Simulation summary

With DFT (LDA), we obtain for a neutral Sb monovacancy (VSb) in a sheet of SiSbSe₃ (calculated in a cell of 30 atoms) a work function of 5.6 eV.
Calculations on BaCoTe2O8 in C2/m with hybrid DFT (HSE06) yield a volume of 17 Å³ per atom.
With DFT (r2SCAN), we obtain for a (010)-oriented surface of Nb₂Co₃Cu in Ama2, #40 (film 4.1 angstroms in thickness) a mean distance to the nearest neighbour of 2.406 Å, a distance between the film's outermost nuclei of 2.676 Å and a shortest distance between two atoms of 2.341 Å.
Calculations on a Zn dopant on a Ga site (ZnGa) (13-fold site) in YRuCo₂Ga₄ in R3̄m, #166 (on 1 of 16 sublattice sites) with r2SCAN+SOC (remark: doubtful: it includes the strain energy of another functional's geometry) yield a substitution energy of 0.6 eV.
Calculations on a neutral Ba monovacancy (VBa) (site 2 of 2) in Ba₈Sb₅Te in I4̄, #82 (calculated in a cell of 28 atoms) with hybrid DFT (HSE06) yield a density of states within about 0.4 eV of the Fermi level of 0.685 states/eV per atom.
With hybrid DFT (HSE06), we obtain for a (112̄0)-oriented surface of CaCdPH in P6₃mc, #186 (film 6.3 angstroms in thickness) a distance between the film's outermost nuclei of 4.590 Å and a shortest distance between two atoms of 1.831 Å.
Calculations on neutral C on the N site (CN) in Hf₂Ta₂C₃N in Pmmm, #47 (relative to the pure elements, supercell of 32 atoms) with DFT (r2SCAN) yield a formation energy of 1.2 eV.
With hybrid DFT (HSE06), we obtain for a neutral Au monovacancy (VAu) in ScPtAu in I4mm, #107 (calculated in a cell of 27 atoms) a density of states within about 0.4 eV of the Fermi level of 0.410 states/eV per atom.